{"compound": "Ga5N2PSbAs", "space_group": "Cm", "method": "PBEsol", "heat of formation [eV atom⁻¹]": -0.13}
{"compound": "SnGe5N8", "space_group": "Pm", "method": "r²SCAN", "remark": "doubtful: two programs disagree under PBEsol", "heat of formation [eV atom⁻¹]": -0.06}
{"compound": "Ag2PbSiS2Se2", "space_group": "Fmm2", "method": "r²SCAN", "heat of formation [eV atom⁻¹]": -0.48}
{"compound": "Ga3PSb2", "space_group": "P3m1", "method": "r²SCAN", "heat of formation [eV atom⁻¹]": -0.25}
{"compound": "MgHgBe2Te4", "space_group": "P3m1", "method": "LDA", "remark": "doubtful: it includes the strain energy of another functional's geometry", "heat of formation [eV atom⁻¹]": -0.33}
{"compound": "rock salt CaO", "space_group": "Fm-3m", "method": "RPA@r2SCAN", "heat of formation [eV atom⁻¹]": -3.23, "expt.": "formation enthalpy -635.1 kJ/mol, or -3.291 eV/atom (cubic, 298 K)"}
{"compound": "Ta3PtB4", "space_group": "Pmmm", "method": "PET-OMat-S (machine-learned potential)", "heat of formation [eV atom⁻¹]": -0.70}
{"compound": "ScLiSe2", "space_group": "R3m", "method": "PBEsol", "heat of formation [eV atom⁻¹]": -1.56}
{"compound": "ZnAl3", "space_group": "P-6m2", "method": "BEEF-vdW", "heat of formation [eV atom⁻¹]": 0.05}
{"compound": "Ba3SrCd2Sb4", "space_group": "Cm", "method": "r²SCAN", "heat of formation [eV atom⁻¹]": -1.08}
{"compound": "Fe3CoMn2", "space_group": "P4/mmm", "method": "MACE-MPA-0 (machine-learned potential)", "heat of formation [eV atom⁻¹]": 0.05}
{"compound": "Ru4GeSi3", "space_group": "R3", "method": "rev-vdW-DF2", "remark": "doubtful: it includes the strain energy of another functional's geometry", "heat of formation [eV atom⁻¹]": -0.47}
{"compound": "MgScCoNi3", "space_group": "R3m", "method": "vdW-DF2", "remark": "doubtful: it includes the strain energy of another functional's geometry", "heat of formation [eV atom⁻¹]": -0.35}
{"compound": "MgCdZr2Zn2", "space_group": "Imma", "method": "SOGGA11", "heat of formation [eV atom⁻¹]": -0.14}
{"compound": "NiPdP", "space_group": "P-62m", "method": "HSE06", "heat of formation [eV atom⁻¹]": -0.39}
{"compound": "CrCuSe4", "space_group": "P2/m", "method": "r²SCAN", "heat of formation [eV atom⁻¹]": -0.40}
{"compound": "ScTi3Sb2P2", "space_group": "P3m1", "method": "LDA", "remark": "doubtful: it includes the strain energy of another functional's geometry", "heat of formation [eV atom⁻¹]": -1.06}
{"compound": "K3AlGa2Sb3H3", "space_group": "Cm", "method": "MACE-MPA-0+D3(BJ) (machine-learned potential)", "heat of formation [eV atom⁻¹]": -0.36}
{"compound": "Ru3AlNi2", "space_group": "P3m1", "method": "RPA@r2SCAN", "heat of formation [eV atom⁻¹]": -0.08}
{"compound": "SnZnSe2", "space_group": "Pmmn", "method": "optPBE-vdW", "heat of formation [eV atom⁻¹]": -0.47}
{"compound": "Li2Nb2Se3O", "space_group": "P3m1", "method": "MS-PBEl", "heat of formation [eV atom⁻¹]": -1.22}
{"compound": "PbHfO3", "space_group": "R3m", "method": "r²SCAN", "heat of formation [eV atom⁻¹]": -2.86}
{"compound": "Y2Pt3Zn", "space_group": "R-3m", "method": "r²SCAN", "heat of formation [eV atom⁻¹]": -1.10}
{"compound": "FeIrSi2", "space_group": "P4/mmm", "method": "SCAN", "remark": "doubtful: it includes the strain energy of another functional's geometry", "heat of formation [eV atom⁻¹]": -0.38}
{"compound": "SrMgAg", "space_group": "P4/nmm", "method": "LDA", "heat of formation [eV atom⁻¹]": -0.24}
{"compound": "MoRh", "space_group": "P4/mmm", "method": "RPA@r2SCAN", "heat of formation [eV atom⁻¹]": -0.18}
{"compound": "CdPd5As", "space_group": "P4/mmm", "method": "PBEsol+SOC", "remark": "doubtful: it includes the strain energy of another functional's geometry", "heat of formation [eV atom⁻¹]": -0.37}
{"compound": "Sr3Bi2Se6", "space_group": "R-3m", "method": "PBEsol", "remark": "doubtful: it includes the strain energy of another functional's geometry", "heat of formation [eV atom⁻¹]": -1.27}
{"compound": "AlB3P2As2", "space_group": "Cmm2", "method": "PBEsol", "heat of formation [eV atom⁻¹]": -0.06}
{"compound": "Y2CuGa3", "space_group": "Cm", "method": "LDA", "remark": "doubtful: it includes the strain energy of another functional's geometry", "heat of formation [eV atom⁻¹]": -0.66}
{"compound": "Rb3K2AgSb2", "space_group": "R-3m", "method": "r²SCAN", "heat of formation [eV atom⁻¹]": -0.53}
{"compound": "WNi4Al3", "space_group": "I4/mmm", "method": "HSE06", "heat of formation [eV atom⁻¹]": -0.40}